pristine Mo(110), C atom (bonded to H and 2 C, and to Mo of the surface) of intact adsorbed (benzene)(1,3-cyclohexadiene)ruthenium, adsorbed at an areal density of 0.89/nm² by r2SCAN+rVV10 (remark: partly dissociated, with a bond stretched by over 18%) → bond length C-H 1.09 Å, shortest bond length C-C 1.48 Å, longest bond length C-C 1.49 Å, bond length C-Mo (to the surface) 2.15 Å, height above the adsorbate-free surface's top heavy atom 2.2 Å
bare Rh(111), C atom (bonded to H, O and 2 C) of intact adsorbed AlMe2(OiPr), coverage 1.01 per nm² by r2SCAN+rVV10 (remark: partly dissociated, with a bond stretched by over 18%; at best metastable, as a reacted form is lower) → bond length C-H 1.11 Å, bond length C-O 1.43 Å, bond length C-C 1.51 Å, height above the adsorbate-free surface's top heavy atom 3.0 Å
Ru(0001) fully covered with fcc-site H, C atom (in C7H20NSi, which has no bond to the surface; bonded to 3 H and C; one of 2 alike) of reacted SiMe3(NEt2) (turned into C7H20NSi (with H from the slab, with no bond to the surface)), adsorbed at an areal density of 0.99/nm² by r2SCAN+rVV10 (remark: other products may be lower) → bond length C-H 1.09 Å, bond length C-C 1.51 Å, height above the adsorbate-free surface's top heavy atom 3.9 Å
dehydrated amorphous SiO2 with strained, exposed Si sites and 1.4 free OH/nm², C atom (bonded to 3 H and N; one of 6 alike) of intact adsorbed HfCp(NMe2)3, adsorbed at an areal density of 0.69/nm² by r2SCAN+rVV10 (remark: one small patch, and a learned potential made the glass; the surface is metastable, as it has a lower form; partly dissociated, with a bond stretched by over 18%) → bond length C-H 1.09 Å, bond length C-N 1.48 Å, height above the adsorbate-free surface's top heavy atom 0.7 Å
pristine Ir(111), C atom (bonded to H and 2 C, and to Ir of the surface; one of 5 alike) of intact adsorbed aniline, adsorbed at an areal density of 0.98/nm² by r2SCAN+rVV10 → bond length C-H 1.09 Å, shortest bond length C-C 1.43 Å, longest bond length C-C 1.48 Å, bond length C-Ir (to the surface) 2.18 Å, height above the adsorbate-free surface's top heavy atom 2.2 Å
bare (100) face of TiN, C atom (bonded to 2 H and 2 C) of intact adsorbed EtCOOH, adsorbed at an areal density of 0.86/nm² by r2SCAN+rVV10 (remark: at best metastable, as a reacted form is lower) → bond length C-H 1.09 Å, shortest bond length C-C 1.50 Å, longest bond length C-C 1.52 Å, height above the adsorbate-free surface's top heavy atom 4.4 Å
gaseous tris(N,N'-diisopropylformamidinato)indium (In(iPr-fmd)3), C atom (bonded to H and 2 N; one of 3 alike), isolated molecule by r2SCAN+rVV10 → bond length C-H 1.10 Å, bond length C-N 1.32 Å
bare rutile TiO2(110), C atom (in C3H9Si; bonded to 3 H and Si; C-Si 1.87 Å) of the adsorbed product of the step SiMe3(NMe2) → SiMe3* + NMe2*, coverage 0.87 per nm² by r2SCAN+rVV10 (remark: the product may have lower forms) → bond length C-H 1.09 Å, height above the adsorbate-free surface's top heavy atom 1.8 Å
hydrogen-passivated Si(100)-2×1 surface with a single H on every dimer atom, C atom (in C7H7O; bonded to H and 2 C; one of 5 alike) of reacted benzaldehyde (turned into C7H7O (with H from the slab, on Si)), adsorbed at an areal density of 0.85/nm² by r2SCAN+rVV10 (remark: other products may be lower) → bond length C-H 1.08 Å, bond length C-C 1.39 Å, height above the adsorbate-free surface's top heavy atom 2.8 Å
amorphous InGaZnO4 surface with OH at an areal density of 6.9 nm⁻², C atom (in CH3Al; bonded to 3 H and Al) of the adsorbed product of the step O-H* + O-AlMe2* → (O)2AlMe* + CH4 (earlier: AlMe3 monomer binds at O-H and loses Me as CH4), adsorbed at an areal density of 0.86/nm² by r2SCAN+rVV10 (remark: one small patch, and a learned potential made the glass; the surface is metastable, as it has a lower form; the product may have lower forms) → bond length C-H 1.09 Å, bond length C-Al 1.94 Å, height above the adsorbate-free surface's top heavy atom 0.8 Å
hydroxylated monoclinic HfO2(-111), with 2.3 terminal OH and 2.3 bridging OH per nm², C atom (bonded to H, 2 C and Ru, and to Hf of the surface) of intact adsorbed RuCp2, coverage 0.76 per nm² by r2SCAN+rVV10 → bond length C-H 1.08 Å, bond length C-C 1.44 Å, bond length C-Ru 2.18 Å, bond length C-Hf (to the surface) 2.86 Å, height above the adsorbate-free surface's top heavy atom 1.2 Å
pristine (0001) facet of α-phase Al2O3, C atom (bonded to 3 H and C) of intact adsorbed EtOH, adsorbed at an areal density of 0.73/nm² by r2SCAN+rVV10 → bond length C-H 1.09 Å, bond length C-C 1.50 Å, height above the adsorbate-free surface's top heavy atom 3.0 Å